Simulation summary

At the r²SCAN+rVV10 level, the AlTiTe (0 0 1) surface (P4/nmm, tetragonal) shows a work function of 4.66 eV.
At the DFT (r2SCAN) level, the (1-21) surface of Mg2HfZr3N6 (P-1) shows a work function of 2.20 eV.
At the DFT (r2SCAN) level, the MnFeCo₂ (3 3 1) surface (Fm3̄m, cubic) shows a work function of 4.32 eV.
According to DFT (r2SCAN), the (01-12) surface of Ti2NbC3 (P-3m1) has a work function of 3.93 eV.
According to r²SCAN+rVV10, the (001) surface of In4Bi3 (P21/m) has a work function of 4.44 eV.
At the DFT (r2SCAN) level, the ScTaN₂ (101̄0) surface (P6₃/mmc, hexagonal) shows a work function of 3.36 eV.
According to DFT (r2SCAN), the (321) surface of Mo4RuSi3 (I4/mcm) has a work function of 4.48 eV.
At the r²SCAN+rVV10 level, the AcIn₃ (101̄1) surface (P6₃/mmc, hexagonal) shows a work function of 3.86 eV.
At the DFT (r2SCAN) level, the (01-18) surface of NbW3 (R-3m) shows a work function of 4.69 eV.
According to r²SCAN+rVV10, the Sr₃Ge₂P₂ (0 0 1) surface (P2₁/m, monoclinic) has a work function of 2.41 eV.
According to r²SCAN+rVV10, the Sr₂AuTe (1 1 1) surface (Cmcm, orthorhombic) has a work function of 2.69 eV.
At the DFT (r2SCAN) level, the (331) surface of Sr6CBi2 (Fm-3m) shows a work function of 2.76 eV.
According to DFT (r2SCAN), the Nb₃BN (011̄2) surface (R3̄, rhombohedral) has a work function of 3.62 eV.
At the r²SCAN+rVV10 level, the PtAuTe₄ (0001) surface (P3̄m1, trigonal) shows a work function of 4.74 eV.
According to DFT (r2SCAN), the (001) surface of Sc2ZrNb2Sn2H8 (P4/mmm) has a work function of 4.87 eV.
At the DFT (r2SCAN) level, the V₂Mo₃ (112̄6) surface (R3̄m, rhombohedral) shows a work function of 3.93 eV.
According to DFT (r2SCAN), the CdSnP₈ (1̄ 1 1) surface (P1̄, triclinic) has a work function of 5.02 eV.
At the r²SCAN+rVV10 level, the PdV₂Se₆ (4 0 1̄) surface (C2/m, monoclinic) shows a work function of 5.44 eV.
At the DFT (PBEsol) level, the Tm₅Pb₃Ge (0001) surface (P6₃/mcm, hexagonal) shows a work function of 3.25 eV.
According to DFT (PBEsol), the Pd₃Pb₂Sb (101̄0) surface (P6₃/mmc, hexagonal) has a work function of 4.24 eV.
According to r²SCAN+rVV10, the TcTeSe (1 0 0) surface (F4̄3m, cubic) has a work function of 4.78 eV.
At the DFT (r2SCAN) level, the NbGaSi (0 1 0) surface (Fdd2, orthorhombic) shows a work function of 3.76 eV.
According to DFT (r2SCAN), the PdBi (101̄2) surface (P6₃/mmc, hexagonal) has a work function of 4.45 eV.
According to DFT (r2SCAN), the (001) surface of NaZnSb (P4/nmm) has a work function of 2.79 eV.
According to DFT (r2SCAN), the (10-18) surface of V3MoN4 (P63/mmc) has a work function of 3.68 eV.
According to r²SCAN+rVV10, the Hf₂Te₃ (21̄1̄6) surface (R3̄, rhombohedral) has a work function of 3.94 eV.
At the DFT (r2SCAN) level, the YZn₂Ga (1 5 0) surface (Cmcm, orthorhombic) shows a work function of 4.04 eV.
According to DFT (r2SCAN), the (112) surface of Hf2Al5Si (P-4m2) has a work function of 4.11 eV.
At the DFT (r2SCAN) level, the Fe₂Ni (1 0 3) surface (I4/mmm, tetragonal) shows a work function of 4.71 eV.
At the DFT (r2SCAN) level, the (111) surface of Pt2Ga (Fm-3m) shows a work function of 5.24 eV.
According to r²SCAN+rVV10, the (110) surface of half-Heusler TaCoSn (F-43m) (no spin) has a work function of 4.61 eV.
According to DFT (r2SCAN), the (110) surface of TiNb (Cmmm) has a work function of 3.99 eV.